Calculated properties

According to PBEsol on r²SCAN geometries, vacancy-mediated yttrium diffusion in NbSi₂ (niobium disilicide) (P6₂22, No. 180) (on Nb's site, paired with a vacancy of Nb) (remark: not checked against measurements) has a vacancy–solute binding energy, positive for attraction of 0.23 eV.
According to HSE06, a cobalt interstitial (Coᵢ) in GaAs (gallium arsenide) (charge +1, spin 1, about Td symmetry, nucleus: Ga with 4 As at 2.41 to 2.49 Å and 1 Co at 2.57 Å, 2.57 Å from the atom with the most spin, mean of 4 alike) (remark: the isotropic part lacks core polarization) has a smallest-magnitude principal value of the ⁶⁹Ga hyperfine tensor of 0.85 MHz, an intermediate-magnitude principal value of the ⁶⁹Ga hyperfine tensor of 0.85 MHz and a principal value of A(⁶⁹Ga) with the greatest magnitude of -2.00 MHz.
At the rev-vdW-DF2 on r²SCAN+rVV10 geometries level, the reaction Si-C + HCl → Si-Cl + H-C of one molecule with one Si-C bond in amorphous hydrogenated silicon carbide (a-SiC:H) containing 42 at.% hydrogen (Si₄₀C₄₄H₆₀ model) (lowest found in a search over such bonds) (remark: the same calculation in r2SCAN+rVV10 missed its lab check on reaction energies; the glass is a bond-switching model) shows an energy change on reaction, starting from the free gas and the gas-free glass (negative when favoured) of -1.54 eV.
According to r²SCAN with HSE06 band edges, palladium substituting for tantalum (PdTa) in B-tantalum pentoxide (remark: not converged with the cell's size; less sure for a partly filled d or f shell; the carriers may be the host's own; a charge may not be stable; the host's gap is unsure) has a (+2/+1) thermodynamic transition level above the valence band edge of 0.59 eV and a (+2/+1) thermodynamic transition level below the conduction band edge of 4.15 eV.
According to r²SCAN, Zn-for-Ta substitution in amorphous Ru₅₀Ta₅₀ (mean over sites) (remark: not checked against measurements; a learned potential made the glass; only 2 sites gave a value) has an energy of substitution with Zn and Ta chemical potentials taken from the bulk elements of 0.59 eV.
According to PW6B95-D3(BJ)//ωB97X-D3(BJ), the gas-phase oxidative addition WCp2 + N2H4 → W(NH2)2Cp2 (remark: the same calculation in ωB97M-V missed its lab check on transition metals' reaction enthalpies; strong spin-orbit coupling is left out) has a H(products) − H(reactants) at 298 K of -251.5 kJ mol⁻¹.
According to detailed balance with unit sticking on r²SCAN+rVV10//rev-vdW-DF2, AlH2(MeCp) adsorbed on Al-terminated D023-ZrAl3(110) (remark: the same calculation in rev-vdW-DF2 missed its lab check on binding energies) has a log₁₀ of the desorption rate coefficient in s⁻¹ at 200 °C of -9.9, a log₁₀ of the desorption rate coefficient in s⁻¹ at 300 °C of -4.9 and a log₁₀ of the desorption rate coefficient in s⁻¹ at 400 °C of -1.5.
According to optB88-vdW//rev-vdW-DF2, the reaction Ti(N(CH3)2)3(Cp)* → Ti(N(CH3)2)2(Cp)* + N(CH3)2* on N/Ti-terminated TiN(100) (remark: this method puts whole depositions too far uphill) has an energy of reaction with all species adsorbed separately of -1.39 eV.
At the DD-RSH-CAM level, strontium substituting for aluminum (SrAl) in CuAu-ordered Ga₀.₅Al₀.₅As (P-4m2, No. 115) (an ordered alloy) (remark: a lower state may be missing; this method missed its lab check) shows a (0/-1) thermodynamic transition level above the valence band edge of 0.69 eV and a (0/-1) thermodynamic transition level below the conduction band edge of 1.33 eV.
According to r²SCAN, interstitial H near the SiO₂/Si(111) interface (5.2 Å into the amorphous SiO2 from interface 1, bonded to 1 H at charge +1, bonded to 1 H at charge -1) (remark: one site in one model; shallow levels aren't counted; its rebonding leaves an atom further out short of a bond; the defect moves or rebonds away from this site) has a charge state of lowest formation energy with EF at the silicon valence band edge of 0.00 e and an equilibrium charge state at EF = EC in Si of -1 e.
At the PBEsol + Landauer transport level, Mn at the Σ5 (001) twist grain boundary in fcc Ir (substituting for Ir, 1.35 solute atoms per nm²) (remark: the same calculation in r2SCAN missed its lab check on pure metals' clean boundaries; what a magnetic solute adds depends strongly on the functional; may not be converged) shows a change in specific resistance relative to the clean grain boundary of 0.053 fΩ m², a Sharvin-corrected specific resistance of 0.654 fΩ m², a mean electron reflection probability of 57.2 % and an area-normalized Landauer conductance of 0.8741 ×10¹⁵ S/m².
At the PBEsol on rescaled r²SCAN geometries level, an isolated [10-10] nanowire with a diameter of 0.65 nm, made of Pt₂Al₃ (P-3m1, No. 164) (15 atoms per repeat, as Al9Pt6, 300 K, current along the wire) (remark: not checked against measurements; partly reconstructed from the ideal cut; very sensitive to the Fermi level) shows a ballistic conductance for a Fermi level shift of -0.2 eV of 2.91 G₀, a ballistic conductance for a Fermi level shift of -0.1 eV of 3.29 G₀, a ballistic conductance for a Fermi level shift of +0.1 eV of 1.71 G₀ and a ballistic conductance for a Fermi level shift of +0.2 eV of 0.719 G₀.
At the r²SCAN + T-matrix and Boltzmann transport level, a hydrogen interstitial (Hᵢ) in ZnInGaO₄ (indium gallium zinc oxide) (R3m, No. 160) (ordered model, charge +1, no free-carrier scattering, 1e20 defects/cm³) (remark: this method missed its lab check on dopants that give free carriers; the defect's scattering is probably a little low; the real, disordered material conducts heat much less well; rough, as an atom is too loosely held to be harmonic) shows a mean phonon scattering rate at 1.5 THz due solely to defect-induced IFC changes of 13 ns⁻¹.
At the level of a mean-field microkinetic model on RPBE//rev-vdW-DF2 (worse than guessing on published processes), thermal ALD of TiSi₂ on Si/Ti-terminated C54-TiSi₂(131) (axes a < b < c) from TiBr₄, then SiH₃Cl (doses: 10 Pa for 2 s then 100 Pa for 10 s, with 5 s purges) (remark: this model missed its lab check; saturation is unsure, as dense layers rebuild the surface; no growth of TiSi2; that may be false, as this functional puts deposition too far uphill) shows a net Si GPC at 100 °C of 0.00 atoms/nm², a net Ti GPC at 100 °C of 0.00 atoms/nm², a net Si GPC at 200 °C of 0.00 atoms/nm² and a net Ti GPC at 200 °C of 0.00 atoms/nm².
At the PBE0-D3(BJ)//ωB97X-D3(BJ) level, the gas-phase dissociative ionization e⁻ + NbF5(NMe3) → NbF4(NMe3)⁺ + F + 2 e⁻ (remark: not checked against measurements) shows a reaction threshold energy from thermochemistry at 0 K of 12.03 eV.
At the DD-RSH-CAM level, bromine substituting for oxygen (BrO) in trigonal yttrium oxyfluoride (remark: the carriers may be the host's own; a further charge may be stable; this method missed its lab check) shows a highest thermodynamically stable charge state of 1 e.
According to r²SCAN, wurtzite AlN with Hf on 6.25% of the cation sites and compensating vacancies on 2.08% of the cation sites ((0001) film at -3% biaxial strain, one quasi-random Al44Hf3N48 cell, lowest unconstrained path found for polarization reversal in 48 formula units) (remark: not checked against measurements) has an activation barrier for ferroelectric switching of 79.7 meV per formula unit.
According to HSE06, model 2 of an O vacancy with added 2 H near the a-HfO₂/a-SiO₂ interface (1.0 Å into the amorphous HfO2 from interface 1) (remark: one site in one model; a lower structure may be missing; the passivant doesn't stay bonded at the defect; a nearby site is lower; a lower state of another sort isn't counted; not checked against measurements) has an E_bind(2 H) referenced to free atoms, positive for binding, at EF = EV of a-HfO₂ of 10.49 eV and a total detachment energy of 2 H to free atoms, Fermi level at midgap of amorphous HfO₂ of 4.94 eV.
According to PBEsol on HSE06 geometries, the fluorine-iron pair (FN–FeGa) in GaN (gallium nitride) (charge +2, spin 5/2, about Cs symmetry, nucleus: Ga with 4 N at 1.93 to 1.96 Å, 3.2 Å from the atom with the most spin, mean of 2 alike, the higher in isotropic coupling's size of 2 such) has a ⁶⁹Ga quadrupolar coupling constant CQ of -7.32 MHz and a site spin magnetisation (Voronoi-cell integration) of 0.018 electrons.
According to optB86b-vdW, a parallel bilayer of Bi2SeTe2 in AbCaB CaBcA stacking (sites lettered from the bottom, anions in capitals) (remark: not checked against measurements; sensitive to the choice of valence shells) has a spacing of the atomic planes bounding the van der Waals gap of 2.881 Å.
According to HSE06, an As vacancy near the interface of pseudomorphic In0.5Al0.5As on In0.5Ga0.5As(001) (0.7 Å into the In0.5Ga0.5As from interface 1, at a site bonded to 1 Al + 1 Ga + 2 In) (remark: one site in one model; shallow levels aren't counted) has a lowest-energy charge state over the entire In₀.₅Ga₀.₅As bandgap of 1 e.
According to LAK on r²SCAN geometries, a Zn atom (bonded to 4 O at 1.93 to 2.10 Å) in a-InZnO (In:Zn = 1:2) (defect-free, quenched sample 6) (remark: such values missed their lab check; a learned potential made the glass; the sign means little, as η is near 1) has a nuclear quadrupole coupling constant C_Q of ⁶⁷Zn of 16.9 MHz.
According to RPBE//rev-vdW-DF2, the reaction MoO2Br2* → MoOBr2* + O* on Si-terminated tetragonal MoSi2(112) precovered with 19.4 Mo per nm² (1.24 nm² cell) (remark: the barrier may be far too high, as the path may not begin at the reactant's lowest pose; the clean surface's value is doubtful) has a transition-state energy relative to that on the clean surface, both referenced to the gas phase of -3.58 eV.
According to r²SCAN+rVV10, polar orthorhombic (Pca21) ZrO2 with La on 12.5% of the cation sites and Mo on 6.25% of the cation sites (stress-free, one quasi-random Zr26La4Mo2O64 cell) has an effective coordination number of oxygen of 3.0 and an average bond length of O of 2.125 Å.